| crystal | space group | case | method | result |
|---|---|---|---|---|
| Al2OsB2 | P4/mbm | - | PBEsol+SOC | density of states within about 0.2 eV of the Fermi energy 0.244 states/eV per atom |
| Co3WSi5 | I-4m2 | - | r²SCAN | density of states within about 0.2 eV of the Fermi energy 0.262 states/eV per atom |
| AlAgNiTa | F-43m | - | r²SCAN | density of states within about 0.2 eV of the Fermi energy 0.547 states/eV per atom; Fermi-surface average of v_F 3.254 10⁵ m/s |
| anti-ThCr2Si2-type BiGd2O2 | - | - | PBEsol | density of states within about 0.2 eV of the Fermi energy 0.139 states/eV per atom; electron spin polarization in an energy window around E_F -10.22 %; maximum atom-resolved spin moment 6.768 μ_B |
| Bi2Pb5O2 | P4/mmm | - | r²SCAN | density of states within about 0.2 eV of the Fermi energy 0.054 states/eV per atom |
| B8 aluminum phosphide | - | -2.25% biaxial strain in the (11-20) plane | PBEsol | density of states within about 0.2 eV of the Fermi energy 0.151 states/eV per atom; Fermi-surface average of v_F 6.272 10⁵ m/s; E(ε) − E(0) 10.58 meV per atom; mean in-plane stress (negative in compression) -4.805 GPa |
| GaNbCN | P-6m2 | - | r²SCAN | density of states within about 0.2 eV of the Fermi energy 0.515 states/eV per atom |
| LaPtPd2Ga2 | Cmmm | - | r²SCAN | density of states within about 0.2 eV of the Fermi energy 0.454 states/eV per atom |